Computed values

Crystal, Space group, Theory, Calculated band gap [eV], observed
Na3Li2Cu3Ti4O12, C2/m, r²SCANh, 2.35, -
LiAlSi3As4, Pmc21, r²SCAN+rVV10, 0.73, -
orthorhombic lithium thorium silicide Li2Th2Si3, "Cmcm, No. 63", HSE06, 0.00, -
TiTaO4, I-4m2, PBEsol, 0.00, -
orthorhombic vanadium tungsten oxide V2WO8, "Pmmn, No. 59", HSE06, 2.58, -
MgBeTeS, R3m, G0W0 with spin-orbit coupling, 3.43, -
rhombohedral Y3Zr9Pt9Au3Sb14As2, "R3, No. 146", HSE06, 1.05, -
orthorhombic ordered Sc0.5Al0.5N, "Pna2_1, No. 33", HSE06, 4.30, -
4H-GaN, P63mc, r2SCAN, 2.21, "GaN (hexagonal, P63mc): band gap 3.44 eV (298 K)"
trigonal manganese pyroantimonate (Mn2Sb2O7), "P3_121, No. 152", r²SCAN+U, 0.97, -
hexagonal indium molybdenum selenide InMoSe2, "P6_3/mmc, No. 194", PBEsol, 0.00, -
Be2SiTe4, I-42m, HSE06, 1.08, -
RbRu(CN)3, Fm-3m, DD-r²SCANH with spin-orbit coupling, 4.75, -
tetragonal PdIBr, "I-4, No. 82", evGW0, 1.91, -
trigonal zinc beryllium telluride ZnBe2Te3, "P3m1, No. 156", HSE06, 2.54, -
monoclinic Bi2Si2O7, "P2_1/c, No. 14", HSE06, 5.05, -